Simulation summary

[optB86b-vdW on r²SCAN geometries] cubic RuTi [Pm-3m, cubic], copper impurity atoms dissolved, rich limits set by the pure elements or spontaneous vacancies, ignoring other compounds (remark: the same calculation in r2SCAN missed its lab check; may not be converged with the cell's size; this route is in doubt): activation energy for Ti-vacancy-mediated diffusion at equilibrium under Ru-rich conditions, referenced to the most stable site = 5.01 eV, activation energy for Ti-vacancy-mediated diffusion at equilibrium under Ti-rich conditions, referenced to the most stable site = 8.13 eV
[optB86b-vdW on r²SCAN geometries] hexagonal TiB2 [P6/mmm, hexagonal], aluminum impurity atoms dissolved, rich limits set by the pure elements or spontaneous vacancies, ignoring other compounds (remark: the same calculation in r2SCAN missed its lab check; may not be converged with the cell's size; this route is in doubt): activation energy for Ti-vacancy-mediated diffusion at equilibrium under Ti-rich conditions, referenced to the most stable site = 11.21 eV, activation energy for Ti-vacancy-mediated diffusion at equilibrium under B-rich conditions, referenced to the most stable site = 7.46 eV
[RPBE on r²SCAN geometries] tetragonal Ti2N [P42/mnm, tetragonal], silicon impurity atoms dissolved, rich limits set by the pure elements or spontaneous vacancies, ignoring other compounds (remark: the same calculation in r2SCAN missed its lab check): activation energy for Ti-vacancy-mediated diffusion at equilibrium under Ti-rich conditions, referenced to the most stable site = 7.03 eV, activation energy for Ti-vacancy-mediated diffusion at equilibrium under N-rich conditions, referenced to the most stable site = 3.31 eV
[RPBE on r²SCAN geometries] cubic TiN [Fm-3m, cubic], lithium impurity atoms dissolved, rich limits set by the pure elements or spontaneous vacancies, ignoring other compounds (remark: the same calculation in r2SCAN missed its lab check): activation energy for Ti-vacancy-mediated diffusion at equilibrium under Ti-rich conditions, referenced to the most stable site = 4.86 eV, activation energy for Ti-vacancy-mediated diffusion at equilibrium under N-rich conditions, referenced to the most stable site = 3.09 eV
[PBEsol on r²SCAN geometries] orthorhombic TiSi2 [Fddd, orthorhombic], molybdenum impurity atoms dissolved, rich limits set by the pure elements or spontaneous vacancies, ignoring other compounds (remark: the same calculation in r2SCAN missed its lab check): activation energy for Ti-vacancy-mediated diffusion at equilibrium under Ti-rich conditions, referenced to the most stable site = 9.25 eV, activation energy for Ti-vacancy-mediated diffusion at equilibrium under Si-rich conditions, referenced to the most stable site = 7.24 eV
[RPBE on r²SCAN geometries] hexagonal Ti5Si3 [P63/mcm, hexagonal], tin impurity atoms dissolved, rich limits set by the pure elements or spontaneous vacancies, ignoring other compounds (remark: the same calculation in r2SCAN missed its lab check; this route is in doubt): activation energy for Ti-vacancy-mediated diffusion at equilibrium under Ti-rich conditions, referenced to the most stable site = 7.33 eV, activation energy for Ti-vacancy-mediated diffusion at equilibrium under Si-rich conditions, referenced to the most stable site = 3.51 eV
[r2SCAN meta-GGA] cubic TiC [Fm-3m, cubic], tungsten impurity atoms dissolved, rich limits set by the pure elements or spontaneous vacancies, ignoring other compounds (remark: this method missed its lab check; this route is in doubt): activation energy for Ti-vacancy-mediated diffusion at equilibrium under Ti-rich conditions, referenced to the most stable site = 10.73 eV, activation energy for Ti-vacancy-mediated diffusion at equilibrium under C-rich conditions, referenced to the most stable site = 9.93 eV